formula; symmetry; system; method; remark; result
Hf3Zr9O4; R32; S substituting for O (next to 3 Hf and 3 Zr), 1 in 8; DFT-PBEsol; -; D(E) averaged from about 0.4 eV below to about 0.4 eV above E_F 0.608 states/eV per atom
Co6WTa; Pmm2; -; MACE-MPA-0 (machine-learned potential); -; volume 12.0 Å³ per atom
(110)-oriented Pd4RhSc5 surface; P4/mmm; 9.2 Å thick film; DFT-PBEsol; doubtful: the average over energy may be far from the value at the Fermi level itself, and can even change the other way; D(E) averaged from about 0.2 eV below to about 0.2 eV above E_F 0.564 states/eV per atom
(11-20)-oriented SnCsSb surface; P6_3mc; 9.0 Å thick film; DFT-PBEsol; -; specific surface energy 0.36 J m-2
(100)-oriented orthorhombic SnMgN2 surface; -; 11.8 Å thick film; DFT-HSE06; -; specific surface energy 1.76 J m-2
VZr4CN4; Cm; Sn_Zr (site 4 of 4), 1/12 substitution; PET-OMat-S (machine-learned potential); -; substitution energy 6.19 eV
TiNb2Ru4Al; R-3m; neutral Ru-on-Al antisite, 32-atom cell; r2SCAN+SOC; -; D(E) averaged from about 0.4 eV below to about 0.4 eV above E_F 0.427 states/eV per atom
Zr3Ti3GeSi2; P-62m; -; DFT-PBEsol; -; ΔE_f -0.83 eV/atom